Computed values

| crystal | space group | system | functional | lattice constant c [Å] | density [g/cm³] | mean distance to the nearest neighbour [Å] | shortest distance from P to its first shell of neighbours [Å] | longest distance from P to its first shell of neighbours [Å] | strain normal to the (11-20) plane [%] |
|---|---|---|---|---|---|---|---|---|---|
| Cs₂K₂ZnP₂ | R-3m | biaxially strained by -0.75% in the (11-20) plane | r²SCAN | 25.59 | 2.917 | 2.870 | 2.195 | 2.195 | 0.494 |